DFT results

At the r2SCAN with HSE06 band edges level, a Si-on-Li antisite defect (Si_Li) in NaLi3SiO4 (I4_1/a, No. 88) (on the 16f position with (x, y, z) = (0.03, 0.09, 0.56)) (remark: further charges may be stable) shows a PL FWHM (300 K, hole capture, initial charge +1) of 0.92 eV.

At the r2SCAN+rVV10 with HSE06 band edges level, a Zn-on-In substitution (Zn_In) in LiMg2InSe4 (Pmn2_1, No. 31) (remark: further charges may be stable) shows a PL FWHM (300 K, electron capture, initial charge 0) of 0.47 eV.

At the r2SCAN+rVV10 with HSE06 band edges level, an In-on-P antisite defect (In_P) in Ba3In2P4 (C2/c, No. 15) (on the 8f position with (x, y, z) = (0.12, 0.33, 0.03)) (remark: further charges may be stable) shows a PL FWHM (300 K, electron capture, initial charge 0) of 0.29 eV.

At the r2SCAN with HSE06 band edges level, a Mg-on-Y substitution (Mg_Y) in YOF (yttrium oxyfluoride) (P2_1/c, No. 14) shows a PL FWHM (300 K, electron capture, initial charge 0) of 0.65 eV.

According to r2SCAN with HSE06 band edges, an In-on-Ta antisite defect (In_Ta) in wolframite indium tantalate (remark: further charges may be stable) has a PL FWHM (300 K, electron capture, initial charge -1) of 0.63 eV.

According to r2SCAN with HSE06 band edges, a native O interstitial (O_i) in SrZnO2 (strontium zinc oxide) (Pnma, No. 62) has a PL FWHM (300 K, hole capture, initial charge -2) of 0.57 eV.

At the r2SCAN with HSE06 band edges level, O vacancy in Ca2Al2Hf2O9 (Pbcn) (site 8d at 0.01 0.23 0.93) (remark: further charges may be stable) shows a PL FWHM (300 K, hole capture, initial charge 0) of 0.72 eV.

According to r2SCAN with HSE06 band edges, a F-on-Se substitution (F_Se) in CaMgSe2 (R-3m, No. 166) has a PL FWHM (300 K, hole capture, initial charge 0) of 0.52 eV.

According to r2SCAN with HSE06 band edges, C on P's site in Li4SrP2 (R-3m) has a PL FWHM (300 K, hole capture, initial charge -1) of 0.38 eV.

At the r2SCAN with HSE06 band edges level, Al on Ti's site in Cs3LiTi7O16 (P1) (site 1a at 0.2 0.1 0.62) shows a PL FWHM (300 K, electron capture, initial charge 0) of 0.74 eV.

At the r2SCAN+rVV10 with HSE06 band edges level, a Si-on-Se antisite defect (Si_Se) in Ba2SiSe4 (P2_1/m, No. 11) (Wyck. 2e, frac. coords [0.59, 0.25, 0.36]) shows a PL FWHM (300 K, hole capture, initial charge -1) of 0.37 eV.

According to r2SCAN with HSE06 band edges, a Ba-on-Hf antisite defect (Ba_Hf) in Ba3HfF10 (Cmcm, No. 63) has a PL FWHM (300 K, electron capture, initial charge -1) of 0.52 eV.

According to r2SCAN+rVV10 with HSE06 band edges, an O-on-As substitution (O_As) in Zn2Sn2As3P (C2, No. 5) (4c (0.25, 0.74, 0.78)) (remark: further charges may be stable) has a PL FWHM (300 K, electron capture, initial charge +1) of 0.27 eV.

At the r2SCAN with HSE06 band edges level, Cl on O's site in Ca4Si2O7F2 (P21/c) (site 4e at 0.3 0.54 0.84) shows a PL FWHM (300 K, hole capture, initial charge -1) of 0.82 eV.

According to r2SCAN with HSE06 band edges, a Be-on-B substitution (Be_B) in Sr7Hf(BO3)6 (R-3, No. 148) has a PL FWHM (300 K, electron capture, initial charge 0) of 0.77 eV.

At the r2SCAN with HSE06 band edges level, a La-on-Ca substitution (La_Ca) in Ca4NiO6 (R-3c, No. 167) (Wyck. 18e, frac. coords [0.37, 0, 0.25]) (remark: further charges may be stable) shows a PL FWHM (300 K, hole capture, initial charge 0) of 0.53 eV.